First-principles data

We ran LAK on r2SCAN geometries on a Ga atom (neighbours O at 1.88, 1.88 and 1.91 Å; H at 2.15 Å; nearest metal Zn at 2.86 Å; 1.57 Å from the defect) with the most spin in its sphere at an O vacancy holding one H (charge 0; as H on metal; the missing O was bonded to 1 Ga and 2 Zn; nearest metals Ga at 1.6 Å, Zn at 1.9 Å, Zn at 1.9 Å, Zn at 2.9 Å and Ga at 3.2 Å) in amorphous GaZnO_x (Ga/Zn = 1/5) (remark: a learned potential made the glass; it may ionize in a larger cell; this form is never the stable one in HSE06) and found that its local s spin magnetization inside the PAW sphere is 0.093 electrons, its spin-up minus spin-down p occupancy of the atom's PAW sphere is 0.077 electrons and its spin-up minus spin-down d occupation in the atom's PAW sphere is 0.004 electrons.
When an H atom (neighbours Ga at 1.56 Å (which has 3 O), Zn at 1.98 Å (4 O); nearest O at 2.17 and 2.59 Å) at an O vacancy holding one H (charge 0; as H on metal; the missing O was bonded to 1 In, 2 Ga and 1 Zn; nearest metals Zn at 1.7 Å, Ga at 1.9 Å, Ga at 2.3 Å, In at 2.7 Å and Ga at 3.2 Å) in a-InGaZnO (In:Ga:Zn = 1:3:6) is calculated with LAK on r2SCAN geometries (remark: a learned potential made the glass; it may ionize in a larger cell; this form is never the stable one in HSE06), the local s spin magnetization inside the PAW sphere is 0.003 electrons.
We ran HSE06 on r2SCAN geometries on an In atom (neighbours O at 2.12, 2.13, 2.14, 2.14 and 2.15 Å; H at 2.07 Å; nearest metal Zn at 2.92 Å; 2.07 Å from the defect) at an O vacancy holding one H (charge 0; as H on metal; the missing O was bonded to 3 In; nearest metals Ga at 2.0 Å, In at 2.3 Å, In at 2.3 Å, In at 2.6 Å and In at 3.7 Å) in a-InGaZnO (In:Ga:Zn = 4:1:1) (remark: a learned potential made the glass; the structure isn't a minimum in HSE06; it may ionize in a larger cell; this form is never the stable one in HSE06) and found that its local s spin magnetization inside the PAW sphere is 0.005 electrons, its spin-up minus spin-down p occupancy of the atom's PAW sphere is 0.010 electrons and its spin-up minus spin-down d occupation in the atom's PAW sphere is 0.006 electrons.
When a Ga atom (neighbours O at 1.85, 1.87 and 1.87 Å; nearest metal Ga at 2.66 Å; 1.19 Å from the defect) with the most spin in its sphere at an O vacancy with one H 3.0 Å away (charge 0; as H on metal; the missing O was bonded to 3 Ga; the metals nearest to the vacant site are Ga at 1.2 Å, Ga at 1.8 Å, Ga at 2.5 Å, Ga at 3.1 Å and Ga at 3.2 Å) in amorphous Ga2O3 (a-Ga2O3) is calculated with r²SCAN (remark: a learned potential made the glass; this form is never the stable one in HSE06), the local s spin magnetization inside the PAW sphere is 0.118 electrons, the spin-up minus spin-down p occupancy of the atom's PAW sphere is 0.125 electrons and the spin-up minus spin-down d occupation in the atom's PAW sphere is 0.009 electrons.